First-principles data

Q: What does DFT (PBEsol) give for S at the Σ5 (001) twist grain boundary in fcc Cu (one solute atom per 0.64 nm²) (remark: the same calculation in r2SCAN missed its lab check)?
A: The energy change on moving the solute from a substitutional site in bulk Cu to the most stable segregation site is -0.64 eV.

Q: What does rev-vdW-DF2 give for CO adsorbed on Mo(110) precovered with 12.5 CO per nm² (1.12 nm² cell)?
A: The d_min(C–Mo), adsorbate C to surface Mo is 2.03 Å and the r(C–O) within the adsorbate is 1.17 Å.

Task: estimate the RPBE-D3//r2SCAN+rVV10 result for HF adsorbed on Si(111), with one F on each top Si atom (coverage 0.87 per nm², intact) (remark: not checked against measurements; an idealized termination).
Answer: Ead (negative values indicate attraction to the surface) 0.04 eV

Q: What does DD-PBE0 on HSE06 geometries give for the V_O-V_O associate in monoclinic zirconium oxide [P21/c] (charge +1, spin 1/2, on the O site with 4 Zr at a mean 2.21 Å and the O site with 3 Zr at a mean 2.09 Å, about C1 symmetry, nucleus: Zr with 7 O at 2.06 to 2.27 Å, 3.41 Å from the atom with the most spin)?
A: The site spin magnetisation (Voronoi-cell integration) is 0.005 electrons.

Q: What does r2SCAN+rVV10 give for a free-standing Hf0.5Zr0.5O2 slab (parent phase: polar orthorhombic Pca21, orientation: (010), cation layers: 6) (polar axis c, Hf and Zr in alternate planes, with 3 H2O taken up on each face per 27 Å² cell) (remark: not checked against measurements)?
A: The mean q_Bader of H2O at the surface (cation coordination number 0) is -0.01 e.

Q: What does r2SCAN ΔSCF give for an In atom (neighbours O at 2.09, 2.15, 2.17 and 2.24 Å; H at 1.90 Å; nearest metal In at 3.21 Å; 1.9 Å from the defect) at an O vacancy holding one H (charge -1; as H on metal; the missing O was bonded to 4 In; nearest metals In at 2.1 Å, In at 2.3 Å, In at 2.3 Å, In at 2.6 Å and Ga at 3.1 Å) in indium gallium oxide (amorphous, 1 In per 1 Ga) (remark: not checked against measurements; a learned potential made the glass; it may ionize in a larger cell; metals trap two of the electrons, and in HSE06 such forms are almost never as stable as charge +1; without the cell's charged background, about 0.2 eV higher per unit of positive charge)?
A: The In 3d core-level binding energy shift relative to the In average in the defect-free film is -0.05 eV.

Q: What does rev-vdW-DF2 give for Cl(ads) on Ir(111) with an existing CO coverage of 5.8 nm⁻² (1.03 nm² cell)?
A: The d_min(Cl–Ir), adsorbate Cl to surface Ir is 2.47 Å.

Q: What does r2SCAN meta-GGA give for an O atom (bonded to 2 In and 1 Ga at 1.89 to 2.10 Å) in amorphous InGaZnO4 of low density (5.24 g/cm³) (defect-free, quenched sample 3) (remark: such values missed their lab check; a learned potential made the glass)?
A: The ¹⁷O quadrupolar coupling constant C_Q is 5.40 MHz and the electric field gradient asymmetry parameter is 0.52.

Q: What does transition-state theory on r2SCAN+rVV10 give for bis(ethylcyclopentadienyl)ruthenium adsorbed on a full inhibitor layer of 3-hexyne (bound by hexyne + H* → C6H11*; 2.5 per nm²), less one molecule per cell, on amorphous HfO2 surface bearing 6.7 OH groups per nm² (1.19 nm² cell) (remark: not checked against measurements; crowded by its periodic images; one patch of a glass that a learned potential made; with estimated vibrations)?
A: The Arrhenius activation energy for molecular desorption (250 °C) is 0.88 eV, the log10 of the prefactor of molecular desorption in s⁻¹ at 250 °C is 18.2, the log10 k_des (k_des in s⁻¹) for desorption of the intact molecule at 150 °C is 7.8, the log10 k_des (k_des in s⁻¹) for desorption of the intact molecule at 250 °C is 9.8 and the log10 k_des (k_des in s⁻¹) for desorption of the intact molecule at 350 °C is 11.1.

Task: estimate the r2SCAN+rVV10 result for Cr adatom on a free-standing 1H-WSe2 monolayer with a V_Se2 column vacancy (top and bottom Se of the same column missing) (at the transition state for passing through) (remark: the top is a crossing of two electronic states).
Answer: deformation energy of the sheet 3.56 eV

Task: estimate the r2SCAN+rVV10 result for an N atom (in C10H24N3W; bonded to C and W; one of 2 alike) of the adsorbed product of the step N-H* + W(NtBu)2(NMe2)2 → N-W(NtBu)2(NMe2)* + HNMe2 on NH2/NH-terminated β-Si3N4(0001) with 6.0 NH2 nm⁻² and 6.0 NH nm⁻² (coverage 0.67 per nm²) (remark: the product may have lower forms).
Answer: d_N-C 1.45 Å, d_N-W 1.78 Å and z coordinate relative to the highest non-hydrogen atom of the slab without adsorbate 2.4 Å

Task: estimate the r2SCAN+rVV10//rev-vdW-DF2 result for SiH3SiHSiH3_ad on the Si-terminated (112) facet of tetragonal MoSi2 in the presence of 16.9 preadsorbed silicon atoms per nm² (1.24 nm² cell) (remark: the same calculation in rev-vdW-DF2 missed its lab check on clean surfaces; the surface itself rearranges; the layer rearranges into a lower form than its reference; the layer has a lower arrangement that the search missed).
Answer: E_f (vs. SiH4(g), H2(g)) -1.23 eV and weakening of adsorption relative to the clean surface (positive if weaker) -0.13 eV

Q: What does PBEsol ΔSCF on r2SCAN geometries give for Si_Hf in hafnon (hafnium orthosilicate) (charge 0, atom: O with 2 Si at 1.65 to 1.77 Å and 1 Hf at 2.16 Å, 1.8 Å from the defect) (remark: such values missed their lab check)?
A: The change in oxygen 1s binding energy from its perfect-crystal value is 1.18 eV.

Task: estimate the ωB97M-V/SMD//B3LYP-D4 with no outer waters result for the aqueous equilibrium [CdCl3(H2O)3]⁻ + Cl⁻ ⇌ [CdCl4]²⁻ + 3 H2O (remark: this method missed its lab check; the method's mean absolute error on like measurements is 8.1 log units).
Answer: log₁₀ K_bind (25 °C) 9.9 and ΔG° of reaction at 25 °C -56.8 kJ/mol

Q: What does r2SCAN meta-GGA give for the Mg_Si-P_Si associate in quartz (silicon dioxide) [P3221] (charge -1) (remark: such values missed their lab check)?
A: The O 1s XPS binding energy shift from the pristine host (initial-state approximation, one atom 0.7 Å away from the defect center) is -1.15 eV, the O 1s XPS binding energy shift from the pristine host (initial-state approximation, one atom 2.3 Å away from the defect center) is 0.52 eV, the O 1s XPS binding energy shift from the pristine host (initial-state approximation, one atom 2.4 Å away from the defect center) is -3.19 eV, the O 1s XPS binding energy shift from the pristine host (initial-state approximation, one atom 2.6 Å away from the defect center) is 0.56 eV, the O 1s XPS binding energy shift from the pristine host (initial-state approximation, one atom 2.8 Å away from the defect center) is -3.26 eV and the O 1s XPS binding energy shift from the pristine host (initial-state approximation, one atom 2.9 Å away from the defect center) is 0.54 eV.

Q: What does rev-vdW-DF2 give for the reaction 2 Ni(dmap)2(g) + 2 Si2Cl6(g) → Ni2Si(s) + 4 CH3N(CH3)CH2C(CH3)O(g) + 3 SiCl4(g) + 2 H2(g) (dmap: 1-dimethylamino-2-propoxide) (remark: this method missed its lab check, putting depositions too far uphill)?
A: The ZPE-uncorrected reaction energy (electronic energies only) is 0.25 eV, the reaction free energy at 200 °C with each gas at 1 bar is -4.78 eV, the reaction free energy at 300 °C with each gas at 1 bar is -5.67 eV and the reaction free energy at 400 °C with each gas at 1 bar is -6.56 eV.

Task: estimate the r2SCAN+rVV10 result for a single Pt atom adsorbed on the bare (001) surface of W2N in the tetragonal β-Mo2N structure (remark: this method missed its lab check on barriers; the slab's magnetism may be an artefact; the surface is metastable, as it has a lower form).
Answer: lowest hopping diffusion barrier 1.577 eV and second-lowest directional hopping barrier for surface diffusion 1.748 eV

Q: What does ωB97M-V/C-PCM//B3LYP-D4 give for the aqueous Ge–Si cleavage reaction between OH⁻ and Ge(OSiH3)3-SiH3 (a molecular model of SiGe with a native oxide overlayer) (3 further explicit waters, etchant at 1 mol/L, associative path) (remark: this method missed its lab check; in ωB97M-V/SMD it lies below a neighboring minimum, so is no barrier from that side)?
A: The first transition-state free energy with respect to infinitely separated reactants (germanium–oxygen bond formation and hydrogen transfer, 25 °C) is 31.4 kJ/mol.

Task: estimate the B3LYP-D4/C-PCM with 12 explicit outer waters result for [NbO(C2H3O2)(OH)2(H2O)]⁰(aq) (octahedral, singlet, ligand bound by 2 carboxyl O; ligand, in any protonation state: acetate).
Answer: average Nb–O bond distance for coordinated carboxy groups 2.237 Å, average Nb–O(oxo) bond length 1.750 Å, mean Nb–O(hydroxido) bond length 1.902 Å, mean bond length ⟨Nb–Ow⟩ 2.382 Å, number of hydrogen bonds donated to outer-sphere water molecules 4 and number of H-bonds accepted from outer-shell waters 6

Q: What does r2SCAN-D4//ωB97X-D3(BJ) give for the reactant complex of the gas-phase abstraction Ru(C6H6)(chd) + Cl → Ru(cyclo[CH2CHCHCHCHCH])(C6H6) + HCl (doublet; chd: 1,3-cyclohexadiene) (remark: not checked against measurements)?
A: The H_rel (298 K, separated reactants as zero) is -182.8 kJ/mol.

Q: What does HISS give for a Ge dangling bond back-bonded to three Ge atoms near the Al2O3/Ge(001) interface (0.3 Å into the Ge from interface 1, the upper (001) face of Ge against Al2O3, Fermi level at the VBM of Ge, against H2 molecules) (remark: one site in one model; includes a wider rearrangement of the stack; not checked against measurements)?
A: The ΔEf (q = +1) from the H-terminated site is -1.19 eV.

Q: What does transition-state theory on r2SCAN+rVV10 (no better than guessing on published processes) give for the initial uptake of RuO4 after the inhibitor thiophene (100 Pa; a full layer wherever it stays) on pristine TiN(100) compared to amorphous Si3N4 bearing NH2 (4.3 nm⁻²) and NH (4.3 nm⁻²) (precursor at 10 Pa) (remark: this method missed its lab check on sticking probabilities; first steps on ideal surfaces, not a film's selectivity; one patch of a glass that a learned potential made; the limits are for a further step that takes 1 s or no time; the slab has a lower form; this approach missed its lab check on selectivity)?
A: The lower bound on log10 of the TiN(100):Si3N4 uptake-rate ratio at 150 °C is 7.5, the lower bound on log10 of the TiN(100):Si3N4 uptake-rate ratio at 250 °C is 6.9, the lower bound on log10 of the TiN(100):Si3N4 uptake-rate ratio at 350 °C is 6.4, the upper estimate of the log10 relative uptake rate, TiN (100) versus Si3N4, at 150 °C is 10.4, the upper estimate of the log10 relative uptake rate, TiN (100) versus Si3N4, at 250 °C is 9.2 and the upper estimate of the log10 relative uptake rate, TiN (100) versus Si3N4, at 350 °C is 8.4.

Task: estimate the rev-vdW-DF2 result for adsorbed N2 on Al/Sc-terminated Al3Sc(111) (remark: this method missed its lab check).
Answer: adsorption energy, with more negative values meaning stronger binding -0.91 eV and E_f (vs. NH3(g), H2(g)) 0.77 eV

Q: What does r2SCAN+rVV10 give for the etch step (*Si)2(*SiCl)GeCl → the surface without it + GeCl2(g) (GeCl2 leaving, with its neighbour's Cl) on Si0.5Ge0.5(100)-(2×1), with one Cl on each dimer atom (at a site where one Ge atom starts bonded to Cl at 2.16, Si at 2.40, Si at 2.41, Si at 2.46 Å, 1.22 nm² cell) (remark: not checked against measurements; one random arrangement of the alloy)?
A: The ΔE to separated products, best site found is 5.08 eV.

Q: What does r2SCAN on r2SCAN+rVV10 geometries give for a C atom (in C2F3O2; bonded to 2 O and C) of the adsorbed product of the step OH* + CF3COOH → O2CCF3* + H2O on hydroxylated wurtzite ZnO(0001) (5.6 bridging OH/nm²) (coverage 0.92 per nm²) (remark: the slab has an unscreened polarization field; the product may have lower forms; less sure, as electrons probably drifted into a level that the hole pulls down)?
A: The Bader atomic charge q(C) in the core-hole final state, hole charge counted is 0.56 e and the adsorbate's uptake of Bader electrons in response to core ionisation (overstates the charge transfer) is 0.44.

Task: estimate the r2SCAN meta-GGA result for a Zn atom (bonded to 4 O; 3.02 Å from the defect) at interstitial H (charge -1; as H on metal; nearest metals Zn at 1.6 Å, Zn at 1.9 Å, Zn at 2.4 Å, Zn at 2.4 Å and Zn at 2.9 Å) in indium zinc oxide (amorphous, 1 In per 5 Zn) (remark: such values missed their lab check; a learned potential made the glass; usually not the lowest form at this charge).
Answer: QCC C_Q for Zn-67 17.3 MHz and electric field gradient asymmetry parameter 0.79

Q: What does r2SCAN-D4//ωB97X-D3(BJ) give for gaseous FeCl2(CO)3⁻ (doublet, anion of: tricarbonyldichloroiron)?
A: The electronic energy difference E(quartet) − E(doublet) is 1.11 eV.

Q: What does LAK give for SrSn4 [Cmcm] (r2SCAN structure, axes a < c < b)?
A: The Sharvin conductance per unit area through the (001) plane is 0.462 ×10¹⁵ S/m², the Sharvin conductance per unit area through the (100) plane is 0.583 ×10¹⁵ S/m², the Sharvin conductance per unit area through the (010) plane is 0.477 ×10¹⁵ S/m², the Sharvin conductance per unit area through the (110) plane is 0.572 ×10¹⁵ S/m², the Sharvin conductance per unit area through the (101) plane is 0.549 ×10¹⁵ S/m² and the Sharvin conductance per unit area through the (011) plane is 0.459 ×10¹⁵ S/m².

Task: estimate the RPBE + a wind-force scattering model result for the jump of one host Si atom into a neighboring Si vacancy in NiSi2 (nickel disilicide) [Fm-3m] (2.69 Å jump with fractional vector 0, 0, 0.5) (remark: the same calculation in r2SCAN missed its lab check; the real crystal may never be dilute in its defects; its sign is often wrong in transition metals).
Answer: K (= Z*w·ρ, j ∥ jump direction, negative along the electron flow) -74 μΩ·cm

Task: estimate the HSE06 on r2SCAN geometries result for an O atom (bonded to 3 Ga and 1 Zn at 1.82 to 2.25 Å) in gallium zinc oxide (amorphous, 2 Ga per 1 Zn) (defect-free, quenched sample 2) (remark: such values missed their lab check; a learned potential made the glass).
Answer: ¹⁷O quadrupolar coupling constant C_Q -3.62 MHz

Task: estimate the r2SCAN+rVV10 result for near-interfacial V_O in an amorphous Al2O3/InGaZn4O7 bilayer, both layers amorphous (6.7 Å into the amorphous InGaZn4O7 from interface 2, total charge 0, reaction: the O vacancy + H2 → 2 H on its cations) (remark: one path at one site in one model; not checked against measurements).
Answer: ΔEIS vs. neutral site + H2(g) 0.52 eV and relative energy of the transition state (zero: separated neutral site and H2 gas molecule) 1.28 eV

Task: estimate the ωB97M-V/SMD//B3LYP-D4 result for Ge-Si bond breaking by H2O, with assistance from H3PO4, in the water-solvated Ge(SiH3)(OH)2-SiH3 cluster model of SiGe (3 further explicit waters, etchant at 1 mol/L, direct path with no adduct) (remark: this method missed its lab check; a lower path may exist; ωB97M-V's barriers for Ge and SiGe are far above those from measured etch rates).
Answer: Δ‡G at 25 °C (greatest increase from the reactants or any preceding local minimum) 174.6 kJ/mol, log10 of the Eyring rate constant per bond (s⁻¹) at 25 °C and 1 M etchant -17.8 and log10 k_Eyring (second order, per bond, k in L mol⁻¹ s⁻¹, dilute limit, 25 °C) -17.8